a-SiO2 with a surface OH coverage of 4.1 per nm², MoO2Cl2 adsorbed on a full inhibitor layer of butyl(dimethylamino)dimethylsilane (bound by SiMe2(nBu)(NMe2) + H* → SiC6H15* + C2H7N; 2.1 per nm²), A = 1.45 nm², P = 10 Pa by transition-state theory on ωB97M-V//r2SCAN+rVV10 (remark: not checked against measurements; one patch of a glass that a learned potential made; the slab has a lower form; with estimated vibrations) → log10(equilibrium coverage) of the molecularly adsorbed species at 400 °C, as a fraction of sites and with reactions neglected -9.1
amorphous Si3N4 surface with 4.3 NH2 nm⁻² and 4.3 NH nm⁻², tricarbonyl(trimethylenemethane)ruthenium adsorbed on a full inhibitor layer of benzenethiol (bound by PhSH + NH2* → C6H5S* + NH3; 3.4 per nm²), less one molecule per cell,, A = 1.16 nm², P = 10 Pa by transition-state theory on r2SCAN+rVV10 (remark: not checked against measurements; one patch of a glass that a learned potential made; the slab has a lower form; with estimated vibrations) → log10(equilibrium coverage) of the molecularly adsorbed species at 250 °C, as a fraction of sites and with reactions neglected -9.4